{"compound": "bcc lithium", "system": "Zr_Li defect, 1 out of 54", "method": "DFT-PBEsol", "energy of substitution [eV]": 2.0}
{"compound": "Be₂Ir₄GaAl", "space_group": "R3̄m", "system": "Si_Al defect, 1 out of 4", "method": "DFT-PBEsol", "energy of substitution [eV]": -0.4}
{"compound": "GeSi₇", "space_group": "R3", "system": "As_Ge defect, 1 out of 4", "method": "SevenNet-l3i5 (machine-learned potential)", "energy of substitution [eV]": -0.1}
{"compound": "zinc-blende cadmium telluride", "system": "Al_Cd defect, 1 out of 16", "method": "DFT-PBEsol", "energy of substitution [eV]": 0.9}
{"compound": "C40 chromium disilicide", "space_group": "P6₂22", "system": "Nb_Cr defect, 1 out of 9", "method": "DFT-PBEsol", "remark": "doubtful", "energy of substitution [eV]": 0.2}
{"compound": "SrAl₄", "space_group": "I4/mmm", "system": "Ba_Sr defect, 1 out of 5", "method": "DFT-PBEsol", "energy of substitution [eV]": -0.1}
{"compound": "Mg₃ZnO₄", "space_group": "Pm3̄m", "system": "In_Zn defect, 1 out of 4", "method": "DFT-r2SCAN", "remark": "doubtful: it includes the strain energy of another functional's geometry", "energy of substitution [eV]": 2.8}
{"compound": "Li₃PSeS₃", "space_group": "Cm", "system": "Cl_Se defect, 1 out of 8", "method": "PET-OMat-S+D3(BJ) (machine-learned potential)", "energy of substitution [eV]": -0.9}
{"compound": "SnGe", "space_group": "R3̄m", "system": "Ga_Sn defect, 1 out of 14", "method": "DFT (LDA)", "remark": "doubtful: it includes the strain energy of another functional's geometry", "energy of substitution [eV]": -0.2}
{"compound": "Sn₃SSe₅", "system": "Bi_Se defect (site 4 of 5) in a sheet, 1 out of 15", "method": "PET-OMat-S (machine-learned potential)", "energy of substitution [eV]": 1.6}
{"compound": "MgZnSSe", "space_group": "P3m1", "system": "Cl_S defect (next to 4 Zn), 1 out of 12", "method": "DFT-r2SCAN", "remark": "doubtful: it includes the strain energy of another functional's geometry", "energy of substitution [eV]": 1.6}
{"compound": "Ge2STe", "space_group": "Cm", "system": "Al substituting for Ge (site 1 of 2), 1 in 18", "method": "DFT-PBE", "remark": "doubtful: it includes the strain energy of another functional's geometry", "energy of substitution [eV]": -0.5}
{"compound": "vanadium monoxide (VO)", "space_group": "I4/mmm", "system": "Ti_V defect, 1 out of 16", "method": "DFT-PBE", "energy of substitution [eV]": -1.3}
{"compound": "SnGe7Si2", "space_group": "Cm", "system": "As substituting for Ge (site 4 of 7), 1 in 21", "method": "DFT-PBEsol", "energy of substitution [eV]": 0.6}
{"compound": "CuAl", "space_group": "P6̄m2", "system": "Pb_Cu defect, 1 out of 18", "method": "SevenNet-0 (machine-learned potential)", "remark": "doubtful: it relaxed to a cell whose proportions differ from the given one's by over 8%", "energy of substitution [eV]": 1.7}
{"compound": "CdHg₃Se₄", "space_group": "P4̄2m", "system": "Mg_Hg defect (site 2 of 2), (001)-oriented, in-plane biaxial strain of -0.5%, 1 of 12 sites doped", "method": "PET-OMAD-S (machine-learned potential)", "energy of substitution [eV]": -2.0}
{"compound": "AlIn", "space_group": "R3̄m", "system": "Zn_In defect, 1 out of 16", "method": "DFT-PBE", "energy of substitution [eV]": -0.1}
{"compound": "Co₃NiSi₈", "space_group": "Fmmm", "system": "Ru_Co defect (site 2 of 2), 1 out of 6", "method": "RPBE", "remark": "doubtful: it includes the strain energy of another functional's geometry", "energy of substitution [eV]": 0.7}
{"compound": "MgZnO₂", "space_group": "P3m1", "system": "Cd_Mg defect (site 1 of 2), 1 out of 8", "method": "PET-MAD-S 1.6 (machine-learned potential)", "energy of substitution [eV]": 3.6}
{"compound": "TlAlF4", "space_group": "I4/mcm", "system": "Zn substituting for Al, 1 in 4", "method": "SevenNet-l3i5 (machine-learned potential)", "energy of substitution [eV]": 6.2}
{"compound": "MgCd₂ZnS₂O₂", "space_group": "Amm2", "system": "P_S defect (next to 2 Zn), 1 out of 8", "method": "DFT-r2SCAN", "remark": "doubtful: it includes the strain energy of another functional's geometry", "energy of substitution [eV]": 2.8}
{"compound": "FeNi2", "space_group": "I4/mmm", "system": "Pt substituting for Fe, 1 in 9", "method": "MACE-MPA-0 (machine-learned potential)", "energy of substitution [eV]": -0.2}
{"compound": "Ru₂Br₃I₃", "space_group": "Amm2", "system": "Cl_I defect (site 2 of 2), 1 out of 12", "method": "PET-OMat-S (machine-learned potential)", "remark": "doubtful: it includes the strain energy of another functional's geometry", "energy of substitution [eV]": -0.8}
{"compound": "tetratantalum hafnium pentacarbide (HfTa₄C₅)", "space_group": "C2/m", "system": "N_C defect (next to 6 Ta), 1 out of 15", "method": "PET-MAD-S 1.6 (machine-learned potential)", "energy of substitution [eV]": -0.9}
{"compound": "tungsten sulfoselenide (WSeS)", "space_group": "P3m1", "system": "Mo_W defect (next to 6 S), 1 out of 12", "method": "rev-vdW-DF2", "remark": "doubtful: it includes the strain energy of another functional's geometry", "energy of substitution [eV]": -0.1}
{"compound": "SnZnSeTe", "space_group": "P3m1", "system": "Al substituting for Sn (3-fold site), 1 in 8", "method": "DFT (LDA)", "remark": "doubtful: it includes the strain energy of another functional's geometry", "energy of substitution [eV]": -0.2}
{"compound": "WGeSi", "space_group": "I4mm", "system": "In_Ge defect, 1 out of 9", "method": "vdW-DF-C09", "remark": "doubtful: it includes the strain energy of another functional's geometry", "energy of substitution [eV]": 1.3}
{"compound": "Cd₂STe", "space_group": "P4̄m2", "system": "P_Te defect, 1 out of 8", "method": "PBE+D3(BJ)", "remark": "doubtful: it includes the strain energy of another functional's geometry", "energy of substitution [eV]": 1.3}
{"compound": "Na₃SbO₃", "space_group": "I4̄3m", "system": "P_O defect, 1 out of 12", "method": "DFT-PBEsol", "energy of substitution [eV]": 5.1}
{"compound": "GeSiO₄", "space_group": "Cmmm", "system": "F_O defect (next to 2 Ge and 1 Si), 1 out of 16", "method": "DFT (LDA)", "remark": "doubtful: it includes the strain energy of another functional's geometry", "energy of substitution [eV]": 2.2}
{"compound": "LaNi₂As₂", "space_group": "Cmme", "system": "Zn_Ni defect (4-fold site), 1 out of 12", "method": "MACE-MPA-0 (machine-learned potential)", "energy of substitution [eV]": 0.5}
{"compound": "LaAgPbSb", "space_group": "P4/nmm", "system": "Zn substituting for Ag, 1 in 8", "method": "MACE-MPA-0 (machine-learned potential)", "energy of substitution [eV]": -0.1}